{"compound": "Hf1 O8 Sn3", "space_group": "I-42m, No. 121", "method": "MACE-MPA-0 (machine-learned potential)", "average volume per atom [Å3/atom]": 11.7}
{"compound": "BaCaTi2O6", "space_group": "I4mm", "method": "rigid-ion Morse (force field)", "remark": "doubtful: it relaxed to a cell whose proportions differ from the given one's by over 8%", "B_0 [GPa]": 168}
{"compound": "TiSiO4", "space_group": "P2", "method": "MACE-MPA-0 (machine-learned potential)", "average volume per atom [Å3/atom]": 16.7}
{"compound": "fluorite titanium(IV) oxide", "space_group": "Fm-3m, No. 225", "method": "GW (G₀W₀@PBE)", "computed band gap E_g [eV]": 2.26, "experiment": "TiO2 (anatase, I41/amd): band gap 3.23 eV"}
{"compound": "ordered Sn0.5Ge0.5O2", "space_group": "P-421m, No. 113", "method": "PBEsol", "a-axis lattice constant [Å]": 4.598, "lattice parameter c [Å]": 6.109, "density [g/cm3]": 6.566, "mean nearest-neighbour (NN) spacing [Å]": 1.926}
{"compound": "rhombohedral perovskite potassium metaniobate", "method": "HSE06", "computed band gap E_g [eV]": 3.54}
{"compound": "ordered Ga0.5Al0.5P", "space_group": "Cm, No. 8", "method": "PBEsol", "mean distance between the gallium site and the 4 closest atoms [Å]": 2.359}
{"compound": "Cu1 Ni1 Pd1 Sn1", "space_group": "F-43m, No. 216", "method": "PBEsol", "density [g/cm3]": 10.18, "mean nearest-neighbour (NN) spacing [Å]": 2.640, "a-axis lattice constant [Å]": 6.097, "mean distance between the palladium site and the 8 closest atoms [Å]": 2.640}